Simulation summary

With PBE, we obtain for MnFeNi2 (Pmmm) a net spin moment of 1.86 Bohr magnetons per atom.